Simulation summary

r2SCAN-D4//ωB97X-D3(BJ) predicts that the gas-phase dissociative electron attachment e⁻ + MgMeCl → MgCl⁻ + CH3 (remark: not checked against measurements) has an E_th (thermochemical, 0 K) of 1.07 eV. ωB97M-V/C-PCM//B3LYP-D4 gives Si–N bond cleavage in SiH2(NH2)-NHSiH3 (a cluster model of H-rich nitride or polysilazane) by OH⁻ in aqueous solution (3 additional explicit H₂O, etchant at 1 mol L⁻¹, associative reaction path) (remark: this method missed its lab check; the change with temperature is unreliable; ωB97M-V's Si-N barriers are far below those from measured etch rates) a log₁₀(k_TST/s⁻¹) per bond (80 °C, [etchant] = 1 M) of 4.2. ωB97M-V//ωB97X-D3(BJ) predicts that the reaction BCl(OH)⁺(g) → B(OH)⁺(g) + Cl(g) (remark: not checked against measurements) has an E_diss at 0 K of 5.83 eV. HSE06-D3//r2SCAN+rVV10 predicts that SiCl4 on the GaN(0001) surface with three F atoms per four top-layer Ga (molecular adsorbate, areal density 0.95 nm⁻²) (remark: not checked against measurements; partly dissociated, with a bond stretched by over 18%; the slab has an unscreened polarization field; at best metastable, as a reacted form is lower in r2SCAN+rVV10; a bond of the surface opens) has a ΔE_ads (negative means binding) of -1.40 eV. ωB97M-V/SMD//B3LYP-D4 gives acid hydrolysis of the Si–O bond in Si(OH)3-OZr(OH)3 (zirconium silicate cluster model) with H3O⁺ in aqueous solution (3 additional explicit H₂O, etchant at 1 mol L⁻¹, associative reaction path) (remark: this method missed its lab check; in ωB97M-V/SMD it lies below a neighboring minimum, so is no barrier from that side; includes the metal's uptake of water; the metal may hold too few waters; forms with a further bridge, which can be much lower, were left out) a G_rel of the 2nd TS (H transfer, 25 °C, reference: reactants at infinite separation) of 9.2 kJ mol⁻¹. r2SCAN+rVV10 gives antipolar orthorhombic (Pbca) ZrO2 with Ce on 12.5% of the cation sites, with the dopants filling adjacent cation planes in turn, normal to the polar phase's a axis (fully relaxed Zr28Ce4O64 supercell) a unit-cell volume per cation site of 34.56 Å^3. vdW-DF2 gives WF6 on p(2×1)-O/Mo(110), 0.5 ML O in threefold hollows (molecular adsorbate, areal density 0.89 nm⁻²) (remark: not checked against measurements) a ΔE_ads (negative means binding) of -0.34 eV. harmonic transition-state theory on RPBE//rev-vdW-DF2 predicts that the reaction SiF3N(CH3)2* → N(CH3)2* + SiF3* on Si-terminated MnP-type RhSi(011) (axes b < a < c) (remark: the reactant is unbound in this method, so this means little) has a log10 k_f(200 °C) in s⁻¹ of 7.9, a log10 k_f(300 °C) in s⁻¹ of 8.7 and a log10 k_f(400 °C) in s⁻¹ of 9.2. r2SCAN+rVV10 predicts that the etch step (*Si)SiF3 + HF(g) → *SiH + SiF4(g) (HF breaking the last Si-Si back bond; once the site has reacted with 2 F2) on mono-F-terminated Si(100)-(2×1) (one F bonded to each dimer atom) (1.18 nm² supercell) has a Si-F separation at the saddle point (bond formed in the reaction) of 1.83 Å, a Si-H separation at the saddle point (bond formed in the reaction) of 1.93 Å, a F-H separation at the saddle point (bond broken in the reaction) of 1.09 Å, a Si–Si distance at the saddle point, bond broken by the reaction of 2.68 Å and a lower bound on the magnitude of the transition-state imaginary frequency of 719 1/cm. HISS gives Cl_O in amorphous Ga-Zn oxide (Ga:Zn = 1:2) (oxygen position formerly bound to one gallium (1.92 Å) and three zinc atoms (1.96, 1.99, 2.09 Å)) (remark: a learned potential made the glass; not checked against measurements; one site in one model; includes a lasting rearrangement of the glass) a reaction energy for filling the oxygen vacancy with ½Cl2 (charge state 0 → +1, Fermi level at the CBM, negative if favorable) of -1.56 eV and a reaction energy for filling the oxygen vacancy with ½Cl2 (charge state +2 → +1, Fermi level at the CBM, negative if favorable) of -3.00 eV. r2SCAN-D4//ωB97X-D3(BJ) predicts that the gas-phase dissociation Pt(MeCp)Me3 → PtMe3 + MeCp (remark: not checked against measurements) has a bond dissociation energy D_0 of 2.99 eV. HISS gives oxygen vacancy, amorphous InGaZnO4, 270 K/ps cooling (site-averaged value) (remark: a learned potential made the glass; not checked against measurements; some of its traps are shallow in r2SCAN, and may ionise in a larger cell) an E_c − ε(0/2+) of 0.19 eV, an E_CBM − ε(+2/0), with any energy-lowering hop made in each charge state of 0.13 eV and a +2/0 transition level below the conduction band, with both charges kept at one site of 0.35 eV. DD-r2SCAN gives As at the O position in corundum (aluminum(III) oxide) (ground-state structure at each charge state q) (remark: not checked against measurements) a lowest diagonal component of the elastic dipole tensor in its principal axes, for charge state -1 and a Fermi level at the valence band edge (positive if it swells the crystal) of 25.2 eV, an elastic dipole tensor, middle principal component, q = -1, E_F at VBM, positive if the defect expands the lattice of 40.6 eV and an elastic dipole tensor, max. principal value (q = -1, E_F at VBM, > 0 for expansion) of 50.3 eV. GGA-PBEsol predicts that the band of the Si-O stretch of OH bonded to Hf and Si (mixed with the motion of the slab's own bonds; one mode per cell) at the reacting site before the step O-HfCl3* + NH3 → O-HfCl2(NH2)* + HCl (earlier: HfCl4 binds at O-H and loses Cl as HCl) on α-cristobalite SiO2(101) slab bearing 4.9 single silanols (≡Si-OH) per square nanometer of surface (1.6 nm² surface cell) (remark: not checked against measurements; less sure, as it couples to atoms that were held) has an infrared intensity I_⊥ (per cell, field perpendicular to the surface plane) of 46 km/mol. r²SCAN gives an O atom (bonded to 2 In and 1 Ga; to 1 In, 1 Ga and 1 Zn without the defect; 3.82 Å from the defect) at an O vacancy holding two H (charge 0; as two H on metals; the missing O was bonded to 2 In and 1 Ga; nearest metals Ga at 1.8 Å, In at 2.1 Å, Zn at 3.0 Å, In at 3.2 Å and Zn at 3.4 Å) in amorphous 5:1:6 indium-gallium-zinc oxide (remark: such values missed their lab check; a learned potential made the glass; includes a lasting rearrangement of the glass) an oxygen-17 quadrupolar coupling C_Q of 5.49 MHz and an EFG asymmetry parameter η of 0.01. HSE predicts that an N vacancy near the interface of SiO2 on Si3N4 (6.2 Å into the amorphous Si3N4 from interface 2, at a site bonded to 3 Si) (remark: one site in one model; a metastable level; the glass itself may hold the carrier; includes a wider rearrangement of the stack; not converged with the cell's size; this method missed its lab check; includes rebonding) has an E − E_V of amorphous Si3N4 for the vertical +3 → +2 transition of 2.51 eV, a structural relaxation energy after vertical charging, q = +3 to q = +2 of 1.82 eV and a total mass-weighted displacement, +3/+2 of 5.9 amu^½ Å.